Calculated properties

Crystal & Symmetry & Case & Method & Formation energy [eV atom⁻¹] \\
\hline
Ba$_{2}$GaSe$_{3}$ & Cmce, orthorhombic & - & r2SCAN meta-GGA & -1.8 \\
Cu$_{7}$O$_{3}$ & C2/c, monoclinic & - & r2SCAN meta-GGA & -0.4 \\
TmWO$_{3}$(PO$_{4}$) & P2$_{1}$2$_{1}$2$_{1}$, orthorhombic & - & r²SCAN+rVV10 & -2.8 \\
Zn$_{2}$InRuO$_{6}$ & R3, rhombohedral & - & r2SCAN meta-GGA & -1.5 \\
Mg$_{3}$HfO$_{5}$ & C2/m, monoclinic & - & r2SCAN meta-GGA & -3.1 \\
CuSbTeSe & P3m1 & - & r²SCAN+rVV10 & -0.1 \\
Ga2ZrO5 & Cmcm & - & r2SCAN meta-GGA & -2.6 \\
MgZn2Be2Te5 & R3m & - & r²SCAN+rVV10 & -0.6 \\
Ca3ZrO5 & Pnma & - & r2SCAN meta-GGA & -3.3 \\
Sr$_{2}$LaSi & P4$_{2}$/n, tetragonal & - & r2SCAN meta-GGA & -0.3 \\
BaMg$_{2}$Te$_{3}$ & Cc, monoclinic & - & r2SCAN meta-GGA & -1.4 \\
NiSe$_{4}$ & P2$_{1}$/c, monoclinic & - & r²SCAN+rVV10 & -0.1 \\
Cu$_{3}$Sb$_{2}$ & Pnma, orthorhombic & - & r²SCAN+rVV10 & 0.0 \\
K7PbBi2B15O30 & R32 & - & r²SCANh & -2.4 \\
SnNb$_{2}$O$_{5}$ & P1, triclinic & - & r²SCAN+rVV10 & -2.5 \\
NiPdF4 & P21/c & - & r2SCAN meta-GGA & -1.8 \\
beryllium phosphorus nitride (BeP$_{2}$N$_{4}$) & I$\bar{4}$, tetragonal & - & r2SCAN meta-GGA & -0.7 \\
Hf$_{2}$ON$_{2}$ & R$\bar{3}$m, rhombohedral & - & HSE06 hybrid DFT & -2.2 \\
ZnInGaS$_{4}$ & I$\bar{4}$, tetragonal & - & r²SCAN+rVV10 & -0.8 \\
ZnHfRuO$_{6}$ & P321, trigonal & - & r2SCAN meta-GGA & -1.9 \\
Ti$_{3}$Ta$_{3}$Mn$_{6}$Ge$_{5}$Si & Amm2, orthorhombic & - & r2SCAN meta-GGA & -0.5 \\
Ti$_{2}$Ga$_{2}$N & P$\bar{3}$m1, trigonal & - & r2SCAN meta-GGA & -1.0 \\
NaRu$_{2}$O$_{4}$ & Pnma, orthorhombic & treated as non-magnetic & r2SCAN meta-GGA & -1.3 \\
Co$_{2}$Al$_{2}$Si$_{3}$ & C2/m, monoclinic & - & r2SCAN meta-GGA & -0.3 \\